Calculated properties

formula & case & theory & remark & infrared intensity (per cell, summed over both in-plane directions) [km/mol] \\
\hline
OH-terminated amorphous SiO2 (4.1 OH nm⁻²) & band of the O-H stretch of weakly hydrogen-bonded OH bonded to Si (one mode per cell) at the reacting site after the step O-H* + SiMe3Cl → O-SiMe3* + HCl, computational cell 1.5 nm² in area & PBEsol & not checked against measurements; one small patch, and a learned potential made the glass; the product may have lower forms; rough, from few k-points & 680 \\